{"formula": "BaTeO3", "sg": "R3m", "xc": "HSE06, on the structure from r2SCAN, of the electrons alone, at long wavelengths", "refractive index in HSE06": 2.039, "birefringence in HSE06": 0.111}